Formula & Space group & Theory & Remark & V/N [Å3/atom] \\
\hline
ScLaBiFeO6 & R3 & MACE-MPA-0 (machine-learned potential) & not the ground state & 13 \\